| Formula | Symmetry | Case | Theory | Remark | Result |
|---|---|---|---|---|---|
| diarsenic triselenide | C2/m | magnesium atom occupying an arsenic lattice site, on the 4i site with 6 Se neighbours at a mean 2.68 Å, with the pure elements as reservoirs | HSE | not checked against measurements | formation energy with Fermi level in mid gap -2.64 eV; most stable charge with Fermi level in mid gap -1 e; formation energy with Fermi level at valence band top (charge +1) -2.14 eV; formation energy with Fermi level at valence band top (charge -1) -2.13 eV |
| F-43m SiGe with [Bi_Si] = 1.5×10²¹ cm⁻³ (6.25% of Si sites) | - | ordered alloy, periodic array of neutral dopants, at the undoped r2SCAN lattice, no spin-orbit coupling | HSE06 on r2SCAN geometries | not checked against measurements; the sampled k-points may miss some valleys | Fermi level above the conduction band edge 0.356 eV |
| amorphous In-Zn oxide (In:Zn = 1:1) | - | In atom (bonded to 5 O; 3.66 Å from the defect) at an O vacancy holding one H (charge +1; as H on metal; the missing O was bonded to 1 In and 3 Zn; nearest metals Zn at 1.7 Å, In at 2.2 Å, Zn at 2.4 Å, Zn at 2.5 Å and In at 3.3 Å) | r²SCAN | not checked against measurements; a learned potential made the glass; without the cell's charged background, about 0.2 eV higher per unit of positive charge; with the core hole its sign may differ | initial-state In 1s binding-energy shift (relative to its element's mean in the defect-free film) -0.21 eV; initial-state In 1s binding-energy shift (relative to the same atom without the defect) -0.02 eV |
| amorphous InGaZnO_x (In/Ga/Zn molar ratio 4/2/3) | - | In atom (bonded to 5 O; 3.75 Å from the defect) at an O vacancy (charge +2; the missing O was bonded to 2 In, 1 Ga and 1 Zn; nearest metals Zn at 1.8 Å, Ga at 2.5 Å, In at 2.6 Å, In at 2.7 Å and Zn at 3.5 Å) | r²SCAN | not checked against measurements; a learned potential made the glass; the structure isn't a minimum in HSE06; without the cell's charged background, about 0.2 eV higher per unit of positive charge; with the core hole its sign may differ | initial-state In 1s binding-energy shift (relative to its element's mean in the defect-free film) -0.05 eV; initial-state In 1s binding-energy shift (relative to the same atom without the defect) 0.06 eV |
| an isolated pair of neutral B and Hg atoms | - | lowest electronic state found, relative to the separate atoms | scalar-relativistic LDA | not checked against measurements | interaction energy (1.8 Å apart) -0.163 eV; interaction energy (2 Å apart) -0.839 eV; interaction energy (2.2 Å apart) -0.952 eV |
| amorphous SiO2 with 4.1 OH per nm², carrying the product of O-H* + Ru(tmm)(CO)3 → O-Ru(CO)3(tmm·H)* | - | reaction Ru(CO)3(tmm·H)* + H2 → Ru(CO)2(tmm·H)(H2)* + CO, 1.45 nm² cell | r2SCAN+rVV10 | not checked against measurements; a lower path may exist; one patch of a glass that a learned potential made; the ligand could probably leave far faster unaided; the slab has a lower form | activation barrier (from the adsorbed state) 1.53 eV; transition-state energy (relative to the separated reactants) 1.43 eV |
| c-boron nitride | - | antimony atom occupying a boron lattice site, with the pure elements as reservoirs | HSE | not checked against measurements | formation energy with Fermi level in mid gap 13.76 eV; most stable charge with Fermi level in mid gap 2 e; formation energy with Fermi level at valence band top (charge +2) 7.97 eV; formation energy with Fermi level at valence band top (charge +1) 11.89 eV; formation energy with Fermi level at valence band top (charge 0) 16.54 eV |
| otherwise uncovered (101̄0) GaN at a lateral lattice strain of +3.0% | - | reaction H* + H* → H2(g) (recombinative desorption) at two bonded surface atoms (Ga-H and N-H), 1.40 nm² cell | rev-vdW-DF2//r2SCAN+rVV10 | r2SCAN+rVV10 missed its lab check on barriers | activation barrier 2.30 eV; reverse barrier (from the adsorbed products) 0.71 eV |
| amorphous HfO₂ with 6.7 OH per 100 Å² of surface | - | H2O adsorbed on a full inhibitor layer of acetic acid (bound by AcOH + OH* → C2H3O2* + H2O; 6.7 per nm²), 1.19 nm² cell | optB88-vdW//r2SCAN+rVV10 | r2SCAN+rVV10 missed its lab check on layers' densities and losses; one patch of a glass that a learned potential made | molecular adsorption energy (negative if bound) -0.61 eV |
| bare Cu(111) | - | N atom (in N2; bonded to N) of reacted N2O (split into N2 (on Cu) and O (on Cu)), coverage 1.14 per nm² | r2SCAN on r2SCAN+rVV10 geometries | other products may be lower | Bader charge of N (ground state) 0.32 e; Bader charge of N (with the core hole, counting its charge) -0.63 e; adsorbate's gain of Bader electrons with the core hole (which overstates the charge transfer) 1.01 |
| bare Pnma-NiSi(010) (shortest cell edge along b) | - | surface Ni atom (bonded to 4 Si, and to As of the adsorbate; 0.1 Å above the adsorbate-free surface's top heavy atom) beside reacted AsH3 (split into AsH (on Ni and Si) and 2 × H (on Si)), coverage 0.89 per nm² | PBEsol ΔSCF on r2SCAN+rVV10 geometries | its lab check passed, but had no case like this; the thin slab distorts; the surface is metastable, as it has a lower form; its calibration, in a metal, may not carry over; other products may be lower | core-level Ni 2p3/2 binding energy (from the Fermi level, calibrated to one measured line) 853.04 eV |
| gallium monoarsenide | - | boron atom occupying a gallium lattice site, charge 0, atom: Ga with 4 As at 2.45 to 2.49 Å, 3.9 Å from the defect | r²SCAN | - | Bader charge of Ga (ground state) 0.66 e; change in the Bader charge of Ga (from the perfect crystal) -0.01 e |